Simulation summary

[DFT (r2SCAN)] Au2 Bi1 Pd9 (space group P4/mmm, tetragonal): resistivity times mean free path along worst axis = 19.0 ×10⁻¹⁶ Ω m²
[DFT (r2SCAN)] Ga1 Mg2 Sr1 (space group Cmcm, orthorhombic): resistivity times mean free path along worst axis = 27.2 ×10⁻¹⁶ Ω m²